{"compound": "a-InGaZnO₄ (low density, 5.24 g/cc)", "system": "O atom (bonded to 1 In, 1 Ga and 1 Zn; 2.98 Å from the defect) at an O vacancy holding one H (charge -1; as H on metal; the missing O was bonded to 1 In, 1 Ga and 1 Zn; nearest metals In at 1.5 Å, Ga at 1.7 Å, Zn at 1.9 Å, Zn at 3.4 Å and Zn at 3.4 Å)", "method": "DFT (r2SCAN)", "remark": "such values missed their lab check; a learned potential made the glass; metals trap two of the electrons, and in HSE06 such forms are almost never as stable as charge +1", "C_Q(¹⁷O) [MHz]": 5.30, "quadrupolar asymmetry parameter η_Q": 0.08}
{"compound": "amorphous indium gallium zinc oxide with an atomic ratio of In:Ga:Zn = 1:1:4", "system": "O atom (bonded to 1 Ga and 2 Zn; 4.00 Å from the defect) at an O vacancy (charge +2; the missing O was bonded to 4 Zn; nearest metals Zn at 2.0 Å, Zn at 2.1 Å, Zn at 2.2 Å, Zn at 2.8 Å and Zn at 3.3 Å)", "method": "HSE06 on r2SCAN geometries", "remark": "such values missed their lab check; a learned potential made the glass", "C_Q(¹⁷O) [MHz]": 4.15}
{"compound": "amorphous indium gallium zinc oxide with an atomic ratio of In:Ga:Zn = 4:2:3", "system": "O atom (bonded to 1 In, 2 Ga and 1 Zn; 3.46 Å from the defect) at interstitial H (charge -1; as a hydroxyl; nearest metals Zn at 2.5 Å, In at 2.7 Å, In at 2.7 Å, In at 2.9 Å and Ga at 3.1 Å)", "method": "DFT (r2SCAN)", "remark": "such values missed their lab check; a learned potential made the glass; it may ionize in a larger cell; metals trap two of the electrons, and in HSE06 such forms are almost never as stable as charge +1; the sign means little, as η is near 1", "C_Q(¹⁷O) [MHz]": -1.98, "quadrupolar asymmetry parameter η_Q": 0.96}
{"compound": "amorphous indium gallium zinc oxide with an atomic ratio of In:Ga:Zn = 2:1:2", "system": "O atom (bonded to 1 In, 1 Ga and 1 Zn; to 2 In, 1 Ga and 1 Zn without the defect; 2.78 Å from the defect) at an O vacancy (charge +2; the missing O was bonded to 1 In and 3 Zn; nearest metals Zn at 1.8 Å, Zn at 2.7 Å, In at 3.1 Å, Zn at 3.5 Å and Ga at 3.6 Å)", "method": "LAK on r2SCAN geometries", "remark": "such values missed their lab check; a learned potential made the glass; includes a lasting rearrangement of the glass", "C_Q(¹⁷O) [MHz]": 2.23}
{"compound": "amorphous In-Ga-Zn oxide (In:Ga:Zn = 3:1:1)", "system": "O atom (bonded to 2 In and 1 Ga at 1.83 to 2.13 Å), defect-free, quenched sample 1", "method": "HSE06 on r2SCAN geometries", "remark": "such values missed their lab check; a learned potential made the glass", "C_Q(¹⁷O) [MHz]": 5.43}
{"compound": "amorphous indium gallium zinc oxide with an atomic ratio of In:Ga:Zn = 1:1:2", "system": "O atom (bonded to 1 In, 1 Ga and 2 Zn; 3.20 Å from the defect) at an O vacancy holding one H (charge +1; as H on metal; the missing O was bonded to 1 In, 1 Ga and 2 Zn; nearest metals In at 2.0 Å, Zn at 2.3 Å, Zn at 2.4 Å, Ga at 2.7 Å and Zn at 3.5 Å)", "method": "DFT (r2SCAN)", "remark": "such values missed their lab check; a learned potential made the glass; includes a lasting rearrangement of the glass", "C_Q(¹⁷O) [MHz]": 3.10, "quadrupolar asymmetry parameter η_Q": 0.69}
{"compound": "Ga₂O₃ with an amorphous structure", "system": "O atom (bonded to 3 Ga; 3.06 Å from the defect) at an O vacancy holding two H (charge +2; as one H on metal and a hydroxyl; the missing O was bonded to 4 Ga; nearest metals Ga at 1.8 Å, Ga at 2.1 Å, Ga at 2.2 Å, Ga at 2.4 Å and Ga at 3.3 Å)", "method": "HSE06 on r2SCAN geometries", "remark": "such values missed their lab check; a learned potential made the glass", "C_Q(¹⁷O) [MHz]": 6.64}
{"compound": "a-InZnO (In:Zn = 1:5)", "system": "O atom (bonded to 4 Zn; 3.17 Å from the defect) at an O vacancy holding one H (charge -1; as H on metal; the missing O was bonded to 4 Zn; nearest metals Zn at 1.8 Å, Zn at 1.9 Å, Zn at 2.1 Å, Zn at 2.7 Å and Zn at 3.1 Å)", "method": "DFT (r2SCAN)", "remark": "such values missed their lab check; a learned potential made the glass; it may ionize in a larger cell; metals trap two of the electrons, and in HSE06 such forms are almost never as stable as charge +1; the sign means little, as η is near 1", "C_Q(¹⁷O) [MHz]": -1.99, "quadrupolar asymmetry parameter η_Q": 0.94}
{"compound": "amorphous indium gallium zinc oxide with an atomic ratio of In:Ga:Zn = 2:1:3", "system": "O atom (bonded to 2 Ga and 1 Zn; to 1 In, 2 Ga and 1 Zn without the defect; 2.49 Å from the defect) at an O vacancy (charge +2; the missing O was bonded to 2 In and 2 Zn; nearest metals Zn at 2.5 Å, Zn at 2.5 Å, In at 2.5 Å, In at 3.0 Å and Zn at 3.1 Å)", "method": "LAK on r2SCAN geometries", "remark": "such values missed their lab check; a learned potential made the glass", "C_Q(¹⁷O) [MHz]": 3.08}
{"compound": "amorphous indium gallium zinc oxide with an atomic ratio of In:Ga:Zn = 10:1:1", "system": "O atom (bonded to 3 In; 3.19 Å from the defect) at an O vacancy holding one H (charge +1; as H on metal; the missing O was bonded to 3 In and 1 Zn; nearest metals In at 2.1 Å, In at 2.2 Å, Zn at 2.4 Å, In at 2.8 Å and In at 3.4 Å)", "method": "LAK on r2SCAN geometries", "remark": "such values missed their lab check; a learned potential made the glass", "C_Q(¹⁷O) [MHz]": 4.43}
{"compound": "a-InZnO (In:Zn = 1:3)", "system": "O atom (bonded to 1 In and 3 Zn; to 1 In and 4 Zn without the defect; 2.48 Å from the defect) at an O vacancy holding one H (charge +1; as H on metal; the missing O was bonded to 2 In and 2 Zn; nearest metals Zn at 1.8 Å, In at 2.2 Å, In at 2.4 Å, Zn at 2.6 Å and Zn at 3.0 Å)", "method": "DFT (r2SCAN)", "remark": "such values missed their lab check; a learned potential made the glass; the sign means little, as η is near 1", "C_Q(¹⁷O) [MHz]": -1.17, "quadrupolar asymmetry parameter η_Q": 0.90}
{"compound": "amorphous indium gallium zinc oxide with an atomic ratio of In:Ga:Zn = 5:1:3", "system": "O atom (bonded to 3 In and 1 Zn; 3.48 Å from the defect) at an O vacancy (charge 0; the missing O was bonded to 2 In and 1 Zn; nearest metals In at 1.4 Å, In at 2.1 Å, Zn at 2.2 Å, In at 3.2 Å and Zn at 3.3 Å)", "method": "HSE06 on r2SCAN geometries", "remark": "such values missed their lab check; a learned potential made the glass", "C_Q(¹⁷O) [MHz]": -1.09}